Simulation summary

At the revTPSS level, Ta5Al6 (Cmmm, orthorhombic) shows a theoretical E_gap of 0.0 eV.

At the HSE06 level, the (001) facet of Au6CuIn2 (P4_2/mnm, tetragonal) (6.0 Å thick film) shows a theoretical E_gap of 0.0 eV.

At the r²SCAN level, the (100) facet of Mo2RhNi (I4/mmm, tetragonal) (5.6 Å thick film) shows a theoretical E_gap of 0.0 eV.

According to HISS, V5W2Cr (I4/mmm, tetragonal) has a theoretical E_gap of 0.0 eV.

At the HSE12s level, the (110) facet of PdAg4Zn5 (P4/mmm, tetragonal) (8.8 Å thick film) shows a theoretical E_gap of 0.0 eV.

At the HISS level, Ca2Pd6Si (R-3m, rhombohedral) shows a theoretical E_gap of 0.0 eV.

According to vdW-DF2, monoclinic Pt3Si has a theoretical E_gap of 0.0 eV.

At the GW (G0W0@PBEsol) level, the (110) facet of B2CS (I-42d, tetragonal) (7.3 Å thick film) shows a theoretical E_gap of 1.8 eV.